r2SCAN+rVV10 predicts that one monolayer of PbGeSe2 in the SnS structure type, oriented with Ge,Se above and Pb,Se below (initialized with a polar distortion and relaxed) (remark: not checked against measurements; another form is lower than the polar one) has an effective charge of a metal atom over its polar displacement of 4.6 e.